Task: estimate the GGA-PBEsol result for PdTiGe (Pnma, No. 62) (-1.5% biaxial strain parallel to (100)).
Answer: density of states within about 0.4 eV of the Fermi energy 0.437 states/eV per atom, strain energy 6.520 meV/atom and mean in-plane stress σ∥ (positive = tensile) -4.591 GPa

Q: What does GGA-PBEsol give for TiIrGe (Pnma)?
A: The density of states within about 0.4 eV of the Fermi energy is 0.675 states/eV per atom, the Hill shear modulus is 83.37 GPa, the Hill-averaged Young's modulus is 220.5 GPa, the νH is 0.323, the longitudinal acoustic velocity (polycrystalline average) is 5.252 km/s and the aggregate shear-wave velocity VS is 2.688 km/s.

Task: estimate the r²SCAN+D3(BJ) result for NbSe2 (P6_3mc, No. 186) (+1% axial strain in the [11-20] direction).
Answer: density of states within about 0.4 eV of the Fermi energy 0.723 states/eV per atom, strain energy 0.755 meV/atom and σ (uniaxial, tension positive) 1.290 GPa

Q: What does mBEEF give for cubic Pd3Np?
A: The density of states within about 0.4 eV of the Fermi energy is 0.708 states/eV per atom and the largest atomic spin magnetic moment is 3.339 Bohr magnetons.
Experiment gives it an ordered moment of 2 μB (AuCu3 type, for Np, neutron diffraction or Mössbauer).

Q: What does rVV10 give for C20H20F6O4PS12 (P-1) (+0.75% uniaxial strain along [010])?
A: The density of states within about 0.4 eV of the Fermi energy is 0.068 states/eV per atom.

Task: estimate the GGA-PBEsol result for NiPd2 (I4/mmm, No. 139) (spin-polarized, FM).
Answer: density of states within about 0.4 eV of the Fermi energy 1.453 states/eV per atom, spin polarization near EF -50.20 %, Hill shear modulus 76.33 GPa, Hill-averaged Young's modulus 203.9 GPa, elastic stiffness coefficient c11 311.4 GPa and elastic stiffness coefficient c12 128.0 GPa

Task: estimate the GGA-PBEsol result for Ni7LaO12 (Im-3, No. 204).
Answer: density of states within about 0.4 eV of the Fermi energy 0.691 states/eV per atom, spin polarization near EF -20.61 % and largest atomic spin magnetic moment 0.454 Bohr magnetons

Q: What does r²SCAN give for Al2Co8MoTa (P3m1, No. 156)?
A: The density of states within about 0.4 eV of the Fermi energy is 0.945 states/eV per atom, the spin polarization near EF is -40.33 % and the largest atomic spin magnetic moment is 1.844 Bohr magnetons.